DFT results

Task: estimate the r2SCAN meta-GGA result for TiPtCu2 (P21/m).
Answer: mean atomic volume 13.8 Å^3/atom

Task: estimate the r2SCAN meta-GGA result for Cr$_{3}$Fe$_{3}$BP$_{2}$ (P-62m).
Answer: mean atomic volume 10.9 Å^3/atom

Q: What does r2SCAN+rVV10 give for Bi2CuInO6 (P-1)?
A: The theoretical density is 8.77 g/cc and the cohesive energy E$_{c}$ is 4.16 eV atom⁻¹.

Task: estimate the r2SCAN+U result for Ba$_{2}$MnF$_{7}$ (C2/c).
Answer: mean atomic volume 15.8 Å^3/atom

Q: What does r2SCAN meta-GGA give for La$_{2}$MgGeO$_{6}$ (R-3)?
A: The mean atomic volume is 11.7 Å^3/atom.

Q: What does G0W0 from HSE06 with spin-orbit coupling give for CaSbAs$_{2}$ (P-1) (start: HSE06)?
A: The G0W0 class margin is 0.03 eV, the E$_{inv}$ (G0W0, negative for inverted bands) is 0.03 eV and the lasting inversion energy from one-shot GW is 0.03 eV.

Q: What does r2SCAN meta-GGA give for Y$_{8}$Si (P2$_{1}$/c)?
A: The mean atomic volume is 31.6 Å^3/atom.

Q: What does r2SCAN meta-GGA give for a (001)-oriented surface of CsBiMn$_{4}$Te$_{3}$ (Amm2)?
A: The γ$_{surf}$ is 0.13 J/m².

Q: What does HSE06 hybrid DFT give for Th$_{3}$IrH$_{4}$O$_{4}$ (P4/mbm)?
A: The calculated energy gap is 0.00 eV.

Q: What does r2SCAN meta-GGA give for La$_{3}$FeTl (P6$_{3}$/mmc)?
A: The site magnetic moment (max.) is 1.60 μB, the magnetisation μ$_{0M}$ is 0.03 T, the absolute DOS spin polarization at E$_{F}$ is 15 % and the energy of the lowest non-ferromagnetic order relative to the ferromagnetic state is 23 meV per magnetic atom.

Task: estimate the r2SCAN meta-GGA result for CuAuGe (F-43m).
Answer: mean atomic volume 17.8 Å^3/atom

Task: estimate the r2SCAN meta-GGA result for Sr$_{5}$CoP$_{4}$ (Cmmm).
Answer: theoretical density 3.38 g/cc and cohesive energy E$_{c}$ 3.75 eV atom⁻¹

Q: What does r2SCAN+rVV10 give for LaMn$_{2}$SnBi$_{2}$ (P4/nmm)?
A: The theoretical density is 8.60 g/cc, the cohesive energy E$_{c}$ is 3.70 eV atom⁻¹ and the DOS at E$_{F}$ is 0.471 per eV per atom.

Q: What does r2SCAN+rVV10 give for MgMnFeS3 (Pnma)?
A: The site magnetic moment (max.) is 4.07 μB, the magnetisation μ$_{0M}$ is 0.00 T and the energy of the lowest non-ferromagnetic order relative to the ferromagnetic state is -94 meV per magnetic atom.

Q: What does r2SCAN meta-GGA give for Fe2Co4NiBe (P4/mmm)?
A: The modulus of rigidity (G) is 104 GPa and the modulus of elasticity in tension is 266 GPa.

Q: What does r2SCAN+rVV10 give for La$_{2}$Ni$_{2}$Te$_{5}$ (Pbam)?
A: The magnetic moment per atom is 0.00 μ_B/atom.

Q: What does r2SCAN meta-GGA give for a (001)-oriented surface of Mn$_{6}$AlGe (P4/mmm)?
A: The γ$_{surf}$ is 1.68 J/m².

Q: What does GGA-PBEsol give for NbMnC (P4/nmm)?
A: The magnetic moment per atom is 0.00 μ_B/atom.

Task: estimate the r2SCAN+rVV10 result for the (11-20) surface of InGaSbAs (P3m1).
Answer: γ$_{surf}$ 0.37 J/m²

Q: What does r2SCAN+rVV10 give for a (10-11)-oriented surface of In(OH)$_{3}$ (R-3)?
A: The γ$_{surf}$ is 0.99 J/m².

Task: estimate the r2SCAN+rVV10 result for Al2ZrS5 (C2/m).
Answer: ΔH$_{f}$ -1.44 eV atom⁻¹

In experiments on GeO2 (phase not stated), the formation enthalpy is -538 kJ/mol (298 K).
Task: estimate the HSE06 hybrid DFT result for GeO2 (C2/m).
Answer: ΔH$_{f}$ -1.67 eV atom⁻¹

Q: What does r2SCAN meta-GGA give for MoGa$_{2}$B (P-1)?
A: The ΔH$_{f}$ is -0.25 eV atom⁻¹.

Task: estimate the r2SCAN meta-GGA result for Ga$_{2}$MoO$_{6}$ (P2/c).
Answer: ΔH$_{f}$ -2.02 eV atom⁻¹